PBEsol gives Si: the Si(001) surface with 1 Ge, 4 O and 1 H added, and 1 Si removed, structure b84cb2 a net change in energy since the start of -0.32 eV.